- Ti4ZnCuN3 (#8): OFR2 energy of formation -1.34 eV/atom
- Re5WZr3 (#148): r2SCAN energy of formation -0.37 eV/atom
- AuAsTeO6 (#5): r2SCAN energy of formation -0.82 eV/atom
- Rh2Mo3O12 (C2/c): r2SCAN+U energy of formation -1.62 eV/atom
- HfScLi3O5 (#8): r2SCAN energy of formation -3.10 eV/atom
- Zn4Be12PoSe15 (R3m): r2SCANh energy of formation -0.87 eV/atom
- ilmenite sodium bismuthate: HSE06 energy of formation -1.10 eV/atom
- ZnWB (#63): r2SCAN energy of formation -0.10 eV/atom
- RbCuS2H2 (#5): r2SCAN energy of formation -0.52 eV/atom
- Cr2B3 (#63): r2SCAN energy of formation -0.37 eV/atom
- NaLi2TlP2O7 (C2221): r2SCAN+rVV10 energy of formation -2.34 eV/atom
- Ti3Sc3RbN7 (#160): r2SCAN energy of formation -1.79 eV/atom
- PrRhS3 (Pnma): r2SCAN energy of formation -1.40 eV/atom
- VSr3O5 (#90): r2SCAN energy of formation -2.99 eV/atom
- CsTb7Ni4Cu12Si14Sb2 (P4/mmm): r2SCAN energy of formation -0.65 eV/atom
- SnZr3 (#221): r2SCAN energy of formation -0.39 eV/atom
- Ba2SiS4 (Pnma): r2SCAN+rVV10 energy of formation -1.92 eV/atom
- PbTa2S4 (R32): r2SCAN+rVV10 energy of formation -1.08 eV/atom
- NiNdGe (#62): r2SCAN energy of formation -0.72 eV/atom
- PtPd2Ti2 (#63): r2SCAN energy of formation -0.79 eV/atom
- NiLi2Ge (#216): r2SCAN energy of formation -0.35 eV/atom
- Ag11V12O36 (Cm): r2SCAN energy of formation -1.87 eV/atom
- Hf9C4N6 (#63): r2SCAN energy of formation -1.56 eV/atom
- Th2La2CN3 (#47): r2SCAN energy of formation -1.30 eV/atom
- Ta2TiLu2Si4 (#92): r2SCAN energy of formation -0.83 eV/atom
- AuTa3C2 (#164): PBEsol energy of formation -0.56 eV/atom
- Ac4TeS5 (Cc): r2SCAN+rVV10 energy of formation -2.38 eV/atom
- ZnAl2SeS3 (Pnma): r2SCAN+rVV10 energy of formation -1.07 eV/atom
- needle-like strontium hafnium selenide: r2SCAN+rVV10 energy of formation -1.88 eV/atom
- Rh9As8 (Fm-3m): r2SCAN+rVV10 energy of formation -0.30 eV/atom
- Rh2Zr2Sc (#139): r2SCAN energy of formation -0.78 eV/atom
- GaTi2GeSbTe (#115): r2SCAN energy of formation -0.50 eV/atom